Computed values

Calculations on a freestanding Hf$_{0.5}$Zr$_{0.5}$O$_2$ membrane with (001) faces and 6 cation layers, derived from the polar oIII polymorph (Pca2_1) (polar axis c, Hf and Zr in alternate planes, 1×2 cell, with 2 × (OH⁻ added on the positive face and H⁺ added on the negative face), doped with 1 N for O and 1 F for O per 53 Å² cell, dopants in the middle layers) with r²SCAN on r²SCAN+rVV10 geometries (remark: not checked against measurements; sensitive to the arrangement of H; its sign can depend on which middle layer the dopants took) yield a change on doping in the vacuum-level step (polarization's positive face minus polarization's negative face) of -0.25 eV.